Simulation summary

At the r2SCAN+rVV10 level, LiGaSb4 [F222, No. 22] shows a computed Kane energy of the transition across the least direct gap of 1.79 eV.
According to Boltzmann equation in PET-MAD, on a structure that the potential relaxed and DFT didn't, HfZr2GeO8 [I-42m] (temperature: 300) has a share of the lattice thermal conductivity that is tunnelling between modes at 300 K by the Boltzmann equation in a learned potential of 9.61 %, a share of the heat-carrying phonons' scattering that is by four-phonon collisions at 300 K by the Boltzmann equation in a learned potential of 8.6 %, a free path beyond which half of the heat is carried at 300 K by the Boltzmann equation in a learned potential of 14.1 nm, a lattice thermal conductivity along a at 300 K by the Boltzmann equation in a learned potential of 5.02 W/(m K), a lattice thermal conductivity along b at 300 K by the Boltzmann equation in a learned potential of 5.02 W/(m K) and a lattice thermal conductivity along c at 300 K by the Boltzmann equation in a learned potential of 4.03 W/(m K).